[r²SCAN+SOC] KLiSO₄ [P31c, no. 159], holes in the valence band: Seebeck coefficient S at room temperature and doping concentration 1e+18 cm⁻³ = 762 uV/K, Seebeck coefficient S at room temperature and doping concentration 1e+19 cm⁻³ = 564 uV/K, Seebeck coefficient S at room temperature and doping concentration 1e+20 cm⁻³ = 367 uV/K, Seebeck coefficient S at room temperature and doping concentration 1e+21 cm⁻³ = 181 uV/K
[DFT (r2SCAN)] BaVTeO6 [P-31c], at 600 K: κ_L = 2.1 W m-1 K-1, isotopically pure lattice thermal conductivity = 2.1 W m-1 K-1, lattice contribution to the thermal conductivity with 100 nm grains = 1.9 W m-1 K-1, phononic thermal diffusivity = 0.82 mm²/s, C_V = 2.56 MJ/(m³ K), heat-capacity-weighted anharmonic linewidth (% of frequency) = 5.4
[hybrid DFT (HSE06)] AgFe(SeO4)2 [C2/m]: clamped-ion dielectric permittivity ε(∞) = 3.46, index of refraction (n) = 1.86, birefringence magnitude = 0.063, electronic zero-frequency reflectivity R(0) = 0.091, clamped-ion polarisability = 17.7 Å³ per formula unit
[DFT (r2SCAN)] Ce₃Ni₆Si₂ (cerium nickel silicide) [Im3̄m, no. 229] (remark: has imaginary modes; without LO-TO splitting): top zone-centre optical mode = 327 cm⁻¹
[r²SCAN+U and HSE06] CoCrO₄ (cobalt chromium oxide) [Cmcm, no. 63]: ε_s = 8
[HSE06+SOC] orthorhombic SrHfO₃ [Pnma, no. 62], holes in the valence band: Seebeck coefficient S at T = 600 K and doping concentration 1e+18 cm⁻³ = 862 uV/K, Seebeck coefficient S at T = 600 K and doping concentration 1e+19 cm⁻³ = 664 uV/K, Seebeck coefficient S at T = 600 K and doping concentration 1e+20 cm⁻³ = 466 uV/K, Seebeck coefficient S at T = 600 K and doping concentration 1e+21 cm⁻³ = 270 uV/K
[r²SCAN+SOC] Y₃CuO₆ (yttrium copper oxide) [P1̄, no. 2], free carriers (electrons) (remark: The undoped crystal's own electrons and holes change the coefficient by 10 μV/K or more up to 10¹⁹ per cm³ at 900 K, and the second set's often at heavier doping and lower temperature too. Those values hang on the gap, and on giving electrons and holes the same relaxation time. r2SCAN usually makes a gap too narrow. HSE06 gives these bands a gap of 2.26 eV): Seebeck coefficient S at room temperature and doping concentration 1e+18 cm⁻³ = -628 uV/K, Seebeck coefficient S at room temperature and doping concentration 1e+19 cm⁻³ = -430 uV/K, Seebeck coefficient S at room temperature and doping concentration 1e+20 cm⁻³ = -238 uV/K, Seebeck coefficient S at room temperature and doping concentration 1e+21 cm⁻³ = -83 uV/K
[r²SCAN+rVV10] Bi₂In₄S₉ (bismuth indium sulfide) [P2₁/m, no. 11], T/K = 300: a-axis κ_ph within one 100 nm crystallite = 0.42 W m-1 K-1, lattice thermal conductivity κ_L of an individual 100 nm crystallite along the b axis = 1.4 W m-1 K-1, κ_L along c in a single 100 nm grain = 0.46 W m-1 K-1